First-principles data

We ran MS1 on a neutral Si vacancy in Lu2Si2O7 (P41212) (44-atom cell) (remark: doubtful: the cell isn't fully relaxed) and found that its cell spin magnetic moment is 1.998 Bohr magnetons and its maximum atom-resolved spin moment is 0.683 Bohr magnetons.
We ran r2SCAN+SOC on BaAu2Sn (No. 166) and found that its near-Fermi-level density of states (DOS, window half-width ≈ 0.4 eV) is 0.441 states/eV per atom.
We ran PBEsol+D3(BJ) on the point defect Sr_K in KAuH3 (No. 139) (1 of 8 replaced) (remark: doubtful) and found that its cell spin magnetic moment is 0.000 Bohr magnetons and its maximum atom-resolved spin moment is 0.000 Bohr magnetons.
We ran DFT-r2SCAN on the point defect Be_Ni in Ni2B (No. 140) (1 of 16 replaced) and found that its length of lattice vector a is 4.927 Å, its unit-cell parameter c is 4.175 Å, its mean distance between the dopant and its 15 nearest neighbours is 2.423 Å and its relative change in volume per atom is -0.987 %.